Calculated properties

Compound & Space group & System & Functional & Remark & ΔE$_{sub}$ [eV] \\
\hline
PbSnSSe & P2$_1$/m, #11 & Te atom occupying a Se lattice site (Te$_\text{Se}$), 1 in 8 & DFT (PBEsol) & - & 0.50 \\
barium hydride nitride & P$\bar{3}$m1, #164 & C atom occupying a N lattice site (C$_\text{N}$), 1 in 9 & SevenNet-l3i5 (machine-learned potential) & - & 3.23 \\
Ta$_3$Al$_2$C & P4$_1$32, #213 & Si atom occupying a C lattice site (Si$_\text{C}$), 1 in 4 & WC & doubtful: it includes the strain energy of another functional's geometry & 2.58 \\
phi-Mn$_3$Al$_{10}$ & - & As atom occupying an Al lattice site (As$_\text{Al}$) (12-fold site), 1 in 20 & vdW-DF2 & doubtful: it includes the strain energy of another functional's geometry & 1.60 \\
Sr$_2$TiRuO$_6$ & Fm$\bar{3}$m, #225 & K atom occupying a Sr lattice site (K$_\text{Sr}$), 1 in 8 & PET-OMat-S (machine-learned potential) & - & 2.87 \\
Ba$_2$Ru$_7$O$_{18}$ & P$\bar{1}$, #2 & Sn atom occupying a Ru lattice site (Sn$_\text{Ru}$) (site 4 of 4), 1 in 7 & MACE-MPA-0 (machine-learned potential) & - & -1.51 \\
Sr2Cu3InGe4 & P-4m2 & Hg substituting for In, 1 in 4 & r2SCAN meta-GGA & - & 0.46 \\
CsCl-type YbZn & - & Al atom occupying a Zn lattice site (Al$_\text{Zn}$), 1 in 16 & r2SCAN meta-GGA & - & 0.00 \\